We ran PET-OMat-S (machine-learned potential) on Al₃Pd₄La (#12) ((0001) in-plane biaxial strain of -1%) and found that its volume is 18 Å3/atom.
We ran MACE-MPA-0 (machine-learned potential) on VCu₂NaS₄ (#111) and found that its volume is 25 Å3/atom.
When PtTi₃S₈ (#166) (under 3 GPa) is calculated with r2SCAN+D3(BJ), the volume is 18 Å3/atom.
When Cr₅CuSe₈ (#216) ((001) in-plane biaxial strain of -1.2%) is calculated with r2SCAN meta-GGA, the volume is 20 Å3/atom.